First-principles data

Crystal & Space group & Case & Theory & Remark & top zone-centre optical mode [cm^-1] \\
\hline
Pd1 Zn2 & P$\bar{3}$m1, trigonal & - & r2SCAN & without LO-TO splitting & 197 \\
L12 Ni3Co & Pm-3m & +2.4% biaxial strain in the (001) plane & PET-OMat-S (machine-learned potential) & without LO-TO splitting & 270 \\